1. YTa3C4 in No. 166: r2SCAN meta-GGA net magnetic moment 0.00 μB/atom
2. SnMoO2 in No. 156: rev-vdW-DF2 net magnetic moment 0.00 μB/atom
3. SbS2 in No. 12: optB86b-vdW net magnetic moment 0.00 μB/atom
4. Cu3V4O12 in No. 204: r2SCAN meta-GGA net magnetic moment 0.05 μB/atom
5. MgZn3Te4 in No. 215: r2SCAN meta-GGA net magnetic moment 0.00 μB/atom
6. Mg2Cu3Si in P63/mmc: r2SCAN meta-GGA net magnetic moment 0.00 μB/atom
7. rock-salt LaTe: DFT (PBEsol) net magnetic moment 0.00 μB/atom
8. FeCo2Al2 in No. 139: r2SCAN meta-GGA net magnetic moment 1.20 μB/atom
9. Bi4SbS7 in No. 8: r²SCAN+rVV10 net magnetic moment 0.00 μB/atom
10. NaAu(SeO3)2 in No. 2: HSE06 hybrid DFT net magnetic moment 0.00 μB/atom
11. Lu2ZrO5 in No. 2: r2SCAN meta-GGA net magnetic moment 0.00 μB/atom
12. Zr6N5 in C2/m: DFT (PBEsol) net magnetic moment 0.00 μB/atom